First-principles data

crystal	space group	case	method	change of the net moment by a vacancy [μB]
K-Au-Tl compound K3Au3Tl2	Cmcm	neutral vacancy on the K sublattice (VK)	r2SCAN meta-GGA	0.00
Ag2 Mg1 S3 Se1 Sn1	Cm	neutral vacancy on the Se sublattice (VSe)	r2SCAN+rVV10	0.00